DFT results

We ran r2SCAN+rVV10 on wurtzite Al0.75Sc0.25N with Gd on 4.17% of the cation sites (stress-free, one quasi-random Al34Sc12Gd2N48 cell) and found that its average Z*_Born(Al) for directions perpendicular to c is 2.62 e, its mean Z*33 of Al (3 ∥ c) is 2.72 e, its average Z*_Born(Sc) for directions perpendicular to c is 3.02 e, its mean Z*33 of Sc (3 ∥ c) is 3.27 e, its average Z*_Born(Gd) for directions perpendicular to c is 3.26 e and its mean Z*33 of Gd (3 ∥ c) is 3.36 e.

We ran r2SCAN+rVV10 on wurtzite AlN in which Be replaces 18.8% of the cations and 6.25% of the N sites are left vacant for charge compensation (stress-free, one quasi-random Al39Be9N45 cell) and found that its average Z*_Born(Al) for directions perpendicular to c is 2.48 e, its mean Z*33 of Al (3 ∥ c) is 2.63 e, its average Z*_Born(Be) for directions perpendicular to c is 1.57 e, its mean Z*33 of Be (3 ∥ c) is 1.72 e, its average Z*_Born(N) for directions perpendicular to c is -2.47 e and its mean Z*33 of N (3 ∥ c) is -2.62 e.

We ran r2SCAN+rVV10 on w-AlN:Lu with Lu at 33.3% of cation sites ((0001) film at 0% biaxial strain, one quasi-random Al32Lu16N48 cell) and found that its average Z*_Born(Al) for directions perpendicular to c is 2.63 e, its mean Z*33 of Al (3 ∥ c) is 2.75 e, its average Z*_Born(Lu) for directions perpendicular to c is 2.85 e, its mean Z*33 of Lu (3 ∥ c) is 3.14 e, its average Z*_Born(N) for directions perpendicular to c is -2.70 e and its mean Z*33 of N (3 ∥ c) is -2.88 e.

We ran r2SCAN+rVV10 on wurtzite AlN alloyed with Ca and Ti at 4.17% and 4.17% of the cation sites, respectively (stress-free, one quasi-random Al44Ca2Ti2N48 cell) and found that its average Z*_Born(Al) for directions perpendicular to c is 2.56 e, its mean Z*33 of Al (3 ∥ c) is 2.72 e, its average Z*_Born(Ca) for directions perpendicular to c is 2.17 e, its mean Z*33 of Ca (3 ∥ c) is 2.22 e, its average Z*_Born(Ti) for directions perpendicular to c is 3.22 e and its mean Z*33 of Ti (3 ∥ c) is 3.74 e.

We ran r2SCAN+rVV10 on w-AlN:In with In at 8.33% of cation sites ((0001) film at 0% biaxial strain, one quasi-random Al44In4N48 cell) and found that its average Z*_Born(Al) for directions perpendicular to c is 2.54 e, its mean Z*33 of Al (3 ∥ c) is 2.69 e, its average Z*_Born(In) for directions perpendicular to c is 2.61 e, its mean Z*33 of In (3 ∥ c) is 2.82 e, its average Z*_Born(N) for directions perpendicular to c is -2.55 e and its mean Z*33 of N (3 ∥ c) is -2.70 e.

When w-AlN with 8.33% P on the anion sublattice (stress-free, Al48P4N44 cell) is calculated with r2SCAN+rVV10, the average Z*_Born(Al) for directions perpendicular to c is 2.55 e, the mean Z*33 of Al (3 ∥ c) is 2.75 e, the average Z*_Born(N) for directions perpendicular to c is -2.64 e, the mean Z*33 of N (3 ∥ c) is -2.78 e, the average Z*_Born(P) for directions perpendicular to c is -1.67 e and the mean Z*33 of P (3 ∥ c) is -2.40 e.

When wurtzite AlN alloyed with Mg and Zr at 16.7% and 16.7% of the cation sites, respectively ((0001) film at +3% biaxial strain, one quasi-random Al32Mg8Zr8N48 cell) is calculated with r2SCAN+rVV10, the average Z*_Born(Al) for directions perpendicular to c is 2.63 e, the mean Z*33 of Al (3 ∥ c) is 2.82 e, the average Z*_Born(Mg) for directions perpendicular to c is 1.84 e, the mean Z*33 of Mg (3 ∥ c) is 2.08 e, the average Z*_Born(Zr) for directions perpendicular to c is 3.82 e and the mean Z*33 of Zr (3 ∥ c) is 4.43 e.

We ran r2SCAN+rVV10 on wurtzite AlN with Mg on 25% of the cation sites and Ta on 12.5% of the cation sites ((0001) film at -2% biaxial strain, one quasi-random Al30Mg12Ta6N48 cell) and found that its average Z*_Born(Al) for directions perpendicular to c is 2.62 e, its mean Z*33 of Al (3 ∥ c) is 2.69 e, its average Z*_Born(Ta) for directions perpendicular to c is 3.81 e, its mean Z*33 of Ta (3 ∥ c) is 4.40 e, its average Z*_Born(Mg) for directions perpendicular to c is 1.82 e and its mean Z*33 of Mg (3 ∥ c) is 2.02 e.

When wurtzite Al0.75Sc0.25N alloyed with Zn and Hf at 2.08% and 2.08% of the cation sites, respectively (stress-free, one quasi-random Al34Sc12HfZnN48 cell) is calculated with r2SCAN+rVV10, the average Z*_Born(Al) for directions perpendicular to c is 2.61 e, the mean Z*33 of Al (3 ∥ c) is 2.73 e, the average Z*_Born(Sc) for directions perpendicular to c is 3.01 e, the mean Z*33 of Sc (3 ∥ c) is 3.26 e, the average Z*_Born(Zn) for directions perpendicular to c is 1.81 e and the mean Z*33 of Zn (3 ∥ c) is 1.90 e.

When wurtzite AlN alloyed with Sr and Zr at 4.17% and 4.17% of the cation sites, respectively (stress-free, one quasi-random Al44Sr2Zr2N48 cell) is calculated with r2SCAN+rVV10, the average Z*_Born(Al) for directions perpendicular to c is 2.56 e, the mean Z*33 of Al (3 ∥ c) is 2.72 e, the average Z*_Born(Sr) for directions perpendicular to c is 2.33 e, the mean Z*33 of Sr (3 ∥ c) is 2.30 e, the average Z*_Born(Zr) for directions perpendicular to c is 3.79 e and the mean Z*33 of Zr (3 ∥ c) is 4.23 e.

We ran r2SCAN+rVV10 on wurtzite AlN alloyed with Ca and Hf at 12.5% and 12.5% of the cation sites, respectively (stress-free, one quasi-random Al36Ca6Hf6N48 cell) and found that its average Z*_Born(Al) for directions perpendicular to c is 2.61 e, its mean Z*33 of Al (3 ∥ c) is 2.73 e, its average Z*_Born(Hf) for directions perpendicular to c is 3.50 e, its mean Z*33 of Hf (3 ∥ c) is 3.92 e, its average Z*_Born(Ca) for directions perpendicular to c is 2.13 e and its mean Z*33 of Ca (3 ∥ c) is 2.21 e.

When wurtzite AlN alloyed with Ca and Ti at 16.7% and 16.7% of the cation sites, respectively ((0001) film at 0% biaxial strain, one quasi-random Al32Ca8Ti8N48 cell) is calculated with r2SCAN+rVV10, the average Z*_Born(Al) for directions perpendicular to c is 2.67 e, the mean Z*33 of Al (3 ∥ c) is 2.78 e, the average Z*_Born(Ca) for directions perpendicular to c is 2.21 e, the mean Z*33 of Ca (3 ∥ c) is 2.29 e, the average Z*_Born(Ti) for directions perpendicular to c is 3.39 e and the mean Z*33 of Ti (3 ∥ c) is 3.58 e.

When zirconium-doped wurtzite AlN (18.8% of the cation sites) with 6.25% compensating cation vacancies (stress-free, one quasi-random Al36Zr9N48 cell) is calculated with r2SCAN+rVV10, the average Z*_Born(Al) for directions perpendicular to c is 2.63 e, the mean Z*33 of Al (3 ∥ c) is 2.77 e, the average Z*_Born(Zr) for directions perpendicular to c is 3.91 e, the mean Z*33 of Zr (3 ∥ c) is 4.51 e, the average Z*_Born(N) for directions perpendicular to c is -2.71 e and the mean Z*33 of N (3 ∥ c) is -2.92 e.

We ran r2SCAN+rVV10 on wurtzite AlN alloyed with Ca and Sn at 8.33% and 8.33% of the cation sites, respectively (stress-free, one quasi-random Al40Ca4Sn4N48 cell) and found that its average Z*_Born(Al) for directions perpendicular to c is 2.55 e, its mean Z*33 of Al (3 ∥ c) is 2.69 e, its average Z*_Born(Ca) for directions perpendicular to c is 2.16 e, its mean Z*33 of Ca (3 ∥ c) is 2.27 e, its average Z*_Born(Sn) for directions perpendicular to c is 3.19 e and its mean Z*33 of Sn (3 ∥ c) is 3.55 e.

When wurtzite AlN:La with 16.7% cation substitution and La columns running along the c axis (stress-free, Al40La8N48 cell) is calculated with r2SCAN+rVV10, the average Z*_Born(Al) for directions perpendicular to c is 2.61 e, the mean Z*33 of Al (3 ∥ c) is 2.60 e, the average Z*_Born(La) for directions perpendicular to c is 3.89 e, the mean Z*33 of La (3 ∥ c) is 4.07 e, the average Z*_Born(N) for directions perpendicular to c is -2.82 e and the mean Z*33 of N (3 ∥ c) is -2.84 e.

We ran r2SCAN+rVV10 on polar orthorhombic (space group No. 29) ZrO2 co-substituted with Al (12.5% of cation sites) and Ge (6.25% of cation sites) plus compensating O-site vacancies (3.12% of O sites) (stress-free, one quasi-random Zr26Al4Ge2O62 cell) (remark: the polar phase is strongly distorted) and found that its Z*(Al), mean is 3.28 e, its Z*(Zr), mean is 5.23 e, its Z*(Ge), mean is 4.32 e and its Z*(O), mean is -2.55 e.

When ZrO2 in the tetragonal P42/nmc structure with Al replacing 6.25% of the cations, charge-balanced by vacancies on 1.56% of the O sites (clamped to the polar phase's (111) plane at 0% biaxial strain, in its own lowest orientation, one quasi-random Zr30Al2O63 cell) is calculated with r2SCAN+rVV10, the Z*(Al), mean is 3.24 e, the Z*(Zr), mean is 5.35 e and the Z*(O), mean is -2.65 e.

We ran r2SCAN+rVV10 on w-AlN:(Si,C) with Si substituting 8.33% of cations and C substituting 8.33% of anions (stress-free, one quasi-random Al44Si4C4N44 cell) and found that its average Z*_Born(Al) for directions perpendicular to c is 2.54 e, its mean Z*33 of Al (3 ∥ c) is 2.71 e, its average Z*_Born(Si) for directions perpendicular to c is 2.92 e, its mean Z*33 of Si (3 ∥ c) is 2.98 e, its average Z*_Born(N) for directions perpendicular to c is -2.57 e and its mean Z*33 of N (3 ∥ c) is -2.74 e.

When w-Al0.75Sc0.25N with 8.33% As on the anion sublattice (stress-free, one quasi-random Al36Sc12N44As4 cell) is calculated with r2SCAN+rVV10, the average Z*_Born(Al) for directions perpendicular to c is 2.66 e, the mean Z*33 of Al (3 ∥ c) is 2.70 e, the average Z*_Born(Sc) for directions perpendicular to c is 3.07 e, the mean Z*33 of Sc (3 ∥ c) is 3.68 e, the average Z*_Born(N) for directions perpendicular to c is -2.82 e and the mean Z*33 of N (3 ∥ c) is -2.97 e.

When w-AlN:Gd with Gd at 16.7% of cation sites ((0001) film at -3% biaxial strain, one quasi-random Al40Gd8N48 cell) is calculated with r2SCAN+rVV10, the average Z*_Born(Al) for directions perpendicular to c is 2.58 e, the mean Z*33 of Al (3 ∥ c) is 2.70 e, the average Z*_Born(Gd) for directions perpendicular to c is 3.28 e, the mean Z*33 of Gd (3 ∥ c) is 3.40 e, the average Z*_Born(N) for directions perpendicular to c is -2.70 e and the mean Z*33 of N (3 ∥ c) is -2.81 e.

We ran r2SCAN+rVV10 on wurtzite AlN with Zn on 4.17% of the cation sites and Ge on 4.17% of the cation sites (stress-free, one quasi-random Al44Zn2Ge2N48 cell) and found that its average Z*_Born(Al) for directions perpendicular to c is 2.54 e, its mean Z*33 of Al (3 ∥ c) is 2.69 e, its average Z*_Born(Zn) for directions perpendicular to c is 1.73 e, its mean Z*33 of Zn (3 ∥ c) is 1.88 e, its average Z*_Born(Ge) for directions perpendicular to c is 2.98 e and its mean Z*33 of Ge (3 ∥ c) is 3.21 e.

When Al-doped polar orthorhombic (Pca2_1) Hf0.5Zr0.5O2 with Al on 6.25% of cation sites, compensating vacancies on 1.56% and uncompensated vacancies on 3.12% of the O sites (stress-free, one quasi-random Hf15Zr15Al2O61 cell) is calculated with r2SCAN+rVV10, the Z*(Al), mean is 3.43 e, the Z*(Hf), mean is 5.17 e, the Z*(Zr), mean is 5.09 e and the Z*(O), mean is -2.63 e.

We ran r2SCAN+rVV10 on w-Al0.75Sc0.25N:In with In at 4.17% of cation sites (stress-free, one quasi-random Al34Sc12In2N48 cell) and found that its average Z*_Born(Al) for directions perpendicular to c is 2.61 e, its mean Z*33 of Al (3 ∥ c) is 2.72 e, its average Z*_Born(Sc) for directions perpendicular to c is 2.99 e, its mean Z*33 of Sc (3 ∥ c) is 3.26 e, its average Z*_Born(In) for directions perpendicular to c is 2.71 e and its mean Z*33 of In (3 ∥ c) is 2.93 e.

When wurtzite Al0.75Sc0.25N in which Zn replaces 18.8% of the cations and 6.25% of the N sites are left vacant for charge compensation (stress-free, one quasi-random Al27Sc12Zn9N45 cell) is calculated with r2SCAN+rVV10, the average Z*_Born(Al) for directions perpendicular to c is 2.58 e, the mean Z*33 of Al (3 ∥ c) is 2.61 e, the average Z*_Born(Zn) for directions perpendicular to c is 1.60 e, the mean Z*33 of Zn (3 ∥ c) is 1.92 e, the average Z*_Born(Sc) for directions perpendicular to c is 2.99 e and the mean Z*33 of Sc (3 ∥ c) is 3.35 e.

When wurtzite AlN alloyed with Be and Sn at 4.17% and 4.17% of the cation sites, respectively (stress-free, one quasi-random Al44Be2Sn2N48 cell) is calculated with r2SCAN+rVV10, the average Z*_Born(Al) for directions perpendicular to c is 2.54 e, the mean Z*33 of Al (3 ∥ c) is 2.70 e, the average Z*_Born(Be) for directions perpendicular to c is 1.83 e, the mean Z*33 of Be (3 ∥ c) is 1.82 e, the average Z*_Born(Sn) for directions perpendicular to c is 3.12 e and the mean Z*33 of Sn (3 ∥ c) is 3.40 e.

We ran r2SCAN+rVV10 on Al,Ta-codoped polar orthorhombic Hf0.5Zr0.5O2 (Pca2₁) with 3.12% Al and 3.12% Ta on the cation sites (stress-free, one quasi-random Hf15Zr15AlTaO64 cell) and found that its Z*(Al), mean is 3.50 e, its Z*(Hf), mean is 5.24 e, its Z*(Zr), mean is 5.31 e, its Z*(Ta), mean is 6.27 e and its Z*(O), mean is -2.63 e.

When wurtzite AlN alloyed with Ca and Si at 25% and 25% of the cation sites, respectively (stress-free, one quasi-random Al24Ca12Si12N48 cell) is calculated with r2SCAN+rVV10, the average Z*_Born(Al) for directions perpendicular to c is 2.61 e, the mean Z*33 of Al (3 ∥ c) is 2.73 e, the average Z*_Born(Ca) for directions perpendicular to c is 2.21 e, the mean Z*33 of Ca (3 ∥ c) is 2.26 e, the average Z*_Born(Si) for directions perpendicular to c is 3.14 e and the mean Z*33 of Si (3 ∥ c) is 3.11 e.

When wurtzite AlN alloyed with Ca and Si at 16.7% and 16.7% of the cation sites, respectively ((0001) film at +2% biaxial strain, one quasi-random Al32Ca8Si8N48 cell) is calculated with r2SCAN+rVV10, the average Z*_Born(Al) for directions perpendicular to c is 2.60 e, the mean Z*33 of Al (3 ∥ c) is 2.72 e, the average Z*_Born(Ca) for directions perpendicular to c is 2.17 e, the mean Z*33 of Ca (3 ∥ c) is 2.22 e, the average Z*_Born(Si) for directions perpendicular to c is 3.11 e and the mean Z*33 of Si (3 ∥ c) is 3.14 e.

When HfO2 in the monoclinic P21/c phase with cation-site fractions of 12.5% Al and 6.25% Si and a compensating O-site vacancy fraction of 3.12% (stress-free, one quasi-random Hf26Al4Si2O62 cell) is calculated with r2SCAN+rVV10, the Z*(Al), mean is 3.23 e, the Z*(Hf), mean is 5.01 e, the Z*(Si), mean is 3.91 e and the Z*(O), mean is -2.44 e.

When w-Al0.67Sc0.33N:La with La at 16.7% of cation sites ((0001) film at 0% biaxial strain, one quasi-random Al24Sc16La8N48 cell) is calculated with r2SCAN+rVV10, the average Z*_Born(Al) for directions perpendicular to c is 2.68 e, the mean Z*33 of Al (3 ∥ c) is 2.70 e, the average Z*_Born(Sc) for directions perpendicular to c is 3.08 e, the mean Z*33 of Sc (3 ∥ c) is 3.39 e, the average Z*_Born(La) for directions perpendicular to c is 3.91 e and the mean Z*33 of La (3 ∥ c) is 3.89 e.

When w-Al0.75Sc0.25N:Y with Y at 16.7% of cation sites ((0001) film at +3% biaxial strain, one quasi-random Al28Sc12Y8N48 cell) is calculated with r2SCAN+rVV10, the average Z*_Born(Al) for directions perpendicular to c is 2.66 e, the mean Z*33 of Al (3 ∥ c) is 2.82 e, the average Z*_Born(Y) for directions perpendicular to c is 3.19 e, the mean Z*33 of Y (3 ∥ c) is 3.52 e, the average Z*_Born(Sc) for directions perpendicular to c is 2.99 e and the mean Z*33 of Sc (3 ∥ c) is 3.43 e.

We ran r2SCAN+rVV10 on tetragonal (P42/nmc) HfO2 with Al on 12.5% of the cation sites and compensating vacancies on 3.12% of the O sites, with the dopants clustered on neighbouring sites (stress-free, Hf28Al4O62 cell) (remark: the tetragonal cell is distorted, and is tetragonal only on average) and found that its Z*(Al), mean is 3.14 e, its Z*(Hf), mean is 5.10 e and its Z*(O), mean is -2.51 e.